Calculated properties

- TiN (100), bare, MoCl5 adsorbed on a full inhibitor layer of benzoic acid (bound by PhCOOH → C7H5O2* + ½ H2; 5.6 per nm²), supercell area of 1.78 nm²: rev-vdW-DF2//r²SCAN+rVV10 (remark: not checked against measurements; the adsorbed precursor is ionized, so this holds only at about one per cell) energy change on adsorption of the intact molecule (negative if bound) -1.65 eV
- bare (110) face of tungsten, (cyclopentadienyl)tris(dimethylamido)hafnium adsorbed on a full inhibitor layer of butyltrihydroxysilane (bound by Si(nBu)(OH)3 → SiC4H11O3* + ½ H2; 5.4 per nm²), supercell area of 1.48 nm²: rev-vdW-DF2//r²SCAN+rVV10 (remark: not checked against measurements) energy change on adsorption of the intact molecule (negative if bound) -0.47 eV